DFT results

Ba2Gd5Sb5Te2 (I4/mmm) by r²SCAN => largest site-resolved magnetic moment 7.08 Bohr magnetons, μ_0M 0.00 T, absolute value of the spin polarization at E_F 0.00 %, lowest energy among non-FM spin configurations, referenced to FM -8.9 meV per magnetic atom
triclinic Mn₂GeSi₄O₁₂ (P1̄) by r2SCAN+U+rVV10 => enthalpy of formation -2.65 eV atom⁻¹
hexagonal Ba₂Sr₃Rh₉P₇(123̄0) slab (P6̄) by r²SCAN => surface formation energy 0.90 J m-2
trigonal Fe₇GaAl₄ (P3̄m1) by r²SCAN => volume 12.6 Å³/atom
cubic Sr₇PbS₈ (Fm3̄m) by r2SCAN+rVV10 => volume 27.1 Å³/atom
orthorhombic Mo₂P(421) slab (Pnnm) by r²SCAN => surface formation energy 1.89 J m-2
tetragonal Ag₂MgGeSe₄ (I4̄) by GLLB-SC => calculated GLLB-SC band gap 1.58 eV
monoclinic Pd₅B₂ (C2/c) by PBEsol => shear modulus μ 62 GPa, E 169 GPa
orthorhombic Ba₂Sr₂Sn₃O₁₀ (Cmce) by r2SCAN+rVV10 => bulk modulus B 147 GPa
TiSn2 (Fddd), (011) surface, slab: large by r²SCAN => E_ad of H using r²SCAN -0.03 eV, E_ad of N using r²SCAN -0.56 eV, E_ads(H) − E_ads(N) (r2SCAN) 0.53 eV
monoclinic Ba₁₂Ru₂O₁₅ (C2/m) by r²SCAN => enthalpy of formation -2.53 eV atom⁻¹
hexagonal Zr₃C₂Te (P6₃/mmc) by r²SCAN => dominant facet family's share of the equilibrium crystal shape (ECS) area 44 %, elongation of the equilibrium morphology 1, Wulff crystal sphericity 0.87, formation energy of a 5 nm nanoparticle -0.838 eV atom⁻¹
In6Al6SbAs11 (P1) by HSE06 => calculated band gap 1.47 eV
triclinic ordered RuSn₀.₂₅Ge₀.₅Si₀.₂₅ (P1) by HSE06 => calculated band gap 0.48 eV
tetragonal Li₃MoO₄ (I4̄2m) by r2SCAN+U => shear modulus μ 70 GPa, E 171 GPa
orthorhombic MgBe₃TeSe₃ (Pmn2₁), face: (1 0 0), atoms: as cut by a search for surface states (r2SCAN) => calculated portion of the bandgap spanned by surface states 0.60 eV, calculated extension of filled surface states into the gap from the valence band edge 0.00 eV, calculated band gap narrowing due to unoccupied surface states 0.60 eV